Task: estimate the r2SCAN+U+rVV10 shifted to the HSE06 gap result for AgFe2Br6Cl2 in P-1, no. 2.
Answer: refractive index at 589 nm (at 25° from a) 2.04, refractive index at 589 nm (at 15° from b) 2.17 and refractive index at 589 nm (at 29° from c) 2.32